Simulation summary

Crystal & Space group & Case & Functional & Remark & Reorganization energy in charge state +2, from the optimized geometry of charge state +1 [eV] & Reorganization energy in charge state +1, from the optimized geometry of charge state +2 [eV] \\
\hline
β-Ga2O3 & C2/m & H_i–V_Ga, Ga site with O coordination number 4 and average bond distance 1.84 Å, supercell moment 2 μB for charge +2, 1 μB for charge +1 & DD-r²SCAN & the same atoms are lower as another defect; such values missed their lab check & 1.61 & 2.73 \\